compound  space group  case  functional  remark  result
Pd2Co3Ni2  R3m  -1% biaxial strain in the (11-20) plane  EAM (force field)  -  strain-induced change in total energy 2.143 meV per atom; average in-plane stress (tensile positive) -2.804 GPa
AgMg2Br5  Cmcm, No. 63  -  r2SCAN+D3(BJ)  -  E_f -1.46 eV/atom
Al5Ni4Ti  P4/mmm, No. 123  -  MEAM (force field)  doubtful: it relaxed to a cell whose proportions differ from the given one's by over 8%; without LO-TO splitting  ω_max(Γ) 431 cm⁻¹
ordered Na0.25Li0.75AuBr2  R-3m, No. 166  +1.2% biaxial strain in the (0001) plane  HSE  -  perpendicular strain ε⊥ along the (0001) normal -0.395 %